DFT results

ZnSe, diffusion of interstitial H, zinc-blende, q = -1 by CCSD(T) embedded in RPA+ (remark: this method missed its lab check) → 3D migration barrier 1.09 eV
La2O3 [P-3m1], Ga migration by the interstitial mechanism, hexagonal, charge +3 by r²SCAN (remark: The lowest form's or the saddle's largest moves, in the smaller cell and then in HSE06, add up to over 0.8 Å, so HSE06's value is less sure) → migration energy for two-dimensional diffusion in the (0 0 1) plane 0.87 eV, upper bound for the barrier height of long-range 3-D migration 2.49 eV
WS2, vacancy-mediated Cl diffusion on the S sublattice, bulk 2H, q = +1 by RPA+ on HSE06's orbitals (remark: At the highest saddle the closed shell isn't the lowest electronic state; The program warned of gap_may_close; this method missed its lab check) → diffusion barrier (at least along [1 0 0]) 3.18 eV
SiGe, diffusion of interstitial K, ordered zinc-blende, q = +1 by HSE → 3D migration barrier 1.52 eV
SiC [F-43m, cubic], diffusion of interstitial Pd, 3C, q = +1, unpaired electrons: 1 by HSE → 3D migration barrier 1.52 eV
CrZrP [Pnma, orthorhombic], migration of the Cr vacancy, path: the easiest by r2SCAN on a learned potential's paths → migration energy 1.86 eV
InGaZnO4 [P2/m], La migration by the interstitial mechanism, ordered crystalline, charge +3 by HSE (remark: In r2SCAN another form that isn't compact lies up to 0.5 eV below the one that the barrier counts from) → barrier to migration in the [0 1 0] direction 2.18 eV
GaN [P6_3mc, hexagonal], diffusion of interstitial B, wurtzite, q = +1 by HSE → migration energy for two-dimensional diffusion in the (0 0 1) plane 1.33 eV
GaAs, diffusion of interstitial Hf, zinc-blende, q = +2, unpaired electrons: 2 by HSE (remark: The search reached its limit of time before it had tried every likely hop, so a lower path is likelier than usual; If the spin changes on the way, to 0 unpaired electrons, the barrier in r2SCAN could be as low as 0.98 eV; If the spin changes on the way, to 0 unpaired electrons, the barrier in HSE06 could be as low as 1.01 eV) → 3D migration barrier 1.77 eV
InP, diffusion of interstitial As, zinc-blende, q = +1 by HSE (remark: The lowest form's or the saddle's largest moves, in the smaller cell and then in HSE06, add up to over 0.8 Å, so HSE06's value is less sure) → 3D migration barrier 0.73 eV
ZrSr6O8 [Fm-3m, cubic], migration of the Sr vacancy, ion charge: 2, path: the easiest by r2SCAN on a learned potential's paths → migration energy 1.04 eV
Y3LaO6 [Ia-3, cubic], migration of the O vacancy, ion charge: -2, path: the easiest by HSE06 on a learned potential's paths → migration energy 0.69 eV
ZnTe, diffusion of interstitial Au, zinc-blende, q = -1 by r²SCAN (remark: this method missed its lab check) → 3D migration barrier 0.55 eV
Cu3Sr2O5 [Cmmm, orthorhombic], migration of the O vacancy, ion charge: -2, path: the easiest by HSE06 on a learned potential's paths → migration energy 1.05 eV
ZrO2, diffusion of interstitial N, tetragonal, q = +3 by RPA+ on r2SCAN's orbitals (remark: The lowest form's or the saddle's largest moves, in the smaller cell and then in HSE06, add up to over 0.8 Å, so HSE06's value is less sure; this method missed its lab check) → 3D migration barrier 0.92 eV
TiN [Fm-3m, cubic], vacancy-mediated Zr diffusion on the Ti sublattice, rock-salt by r²SCAN → 3D migration barrier 4.48 eV, highest saddle-point energy for solute jumps 4.48 eV
BAs, diffusion of interstitial N, zinc-blende, q = +1 by HSE (remark: this method missed its lab check) → 3D migration barrier 1.73 eV
Al2O3, diffusion of interstitial Ga, corundum, q = +3 by RPA+ on r2SCAN's orbitals (remark: this method missed its lab check) → 3D migration barrier 2.86 eV
SiO2, Al migration by the interstitial mechanism, α-quartz, charge +3 by r²SCAN (remark: this method missed its lab check) → ΔEm ([0 0 1] direction) 0.18 eV
W [Im-3m, cubic], vacancy-mediated Au diffusion on the W sublattice, bcc by r²SCAN → 3D migration barrier 2.00 eV, highest saddle-point energy for solute jumps 0.74 eV, Arrhenius activation energy for diffusion 4.77 eV, energy required to form a vacancy 3.67 eV, solute–vacancy pair binding energy (negative = repulsive) 0.90 eV
AlAs [F-43m, cubic], diffusion of interstitial He, zinc-blende, q = 0 by HSE → 3D migration barrier 0.71 eV
NiSi [Pnma, orthorhombic], vacancy-mediated Ru diffusion on the Ni sublattice, orthorhombic by r²SCAN → barrier to migration in the [1 0 0] direction 2.96 eV, highest saddle-point energy for solute jumps 2.96 eV, upper bound for the barrier height of long-range 3-D migration 2.96 eV
Al5Y3O12 [Ia-3d, cubic], diffusion of interstitial N, garnet, q = +3 by r²SCAN → 3D migration barrier 1.04 eV
La5Si5I3 [C2/m, monoclinic], migration of the I vacancy, path: the easiest by r2SCAN+rVV10 on a learned potential's paths → migration energy 0.91 eV
BeO [P63mc], Pd migration by the interstitial mechanism, wurtzite, charge +2 by HSE → 3D migration barrier 1.04 eV
rutile VO2 [P42/mnm], O migration by the vacancy mechanism, charge: -2, path: the easiest by r2SCAN+U on a learned potential's paths → migration energy 0.67 eV
wolframite-type TaGaO4, migration of the O vacancy, ion charge: -2, path: the easiest by r2SCAN on a learned potential's paths → migration energy 1.31 eV
In2O3, diffusion of interstitial W, bixbyite, q = +4 by r²SCAN (remark: In r2SCAN a form with the displaced host atom further from the guest, or the host further rearranged, lies up to 1.2 eV below the lowest compact form; If the spin changes on the way, to 2 unpaired electrons, the barrier in r2SCAN could be as low as 1.58 eV; If the spin changes on the way, to 2 unpaired electrons, the barrier in HSE06 could be as low as 1.50 eV; this method missed its lab check) → 3D migration barrier 1.94 eV
AlLaO3, diffusion of interstitial Ni, rhombohedral, q = +1, unpaired electrons: 1 by RPA+ on HSE06's orbitals (remark: this method missed its lab check) → 3D migration barrier 2.17 eV
ZnO, vacancy-mediated Sc diffusion on the Zn sublattice, wurtzite, q = -1 by RPA+ on HSE06's orbitals (remark: this method missed its lab check) → barrier height for (0 0 1) in-plane migration 1.34 eV
GaP, diffusion of interstitial Br, zinc-blende, q = +1 by RPA+ on r2SCAN's orbitals (remark: not checked against measurements) → 3D migration barrier 1.03 eV
SnO2, Ca migration by the interstitial mechanism, rutile, charge +2 by HSE (remark: this method missed its lab check) → ΔEm ([0 0 1] direction) 0.23 eV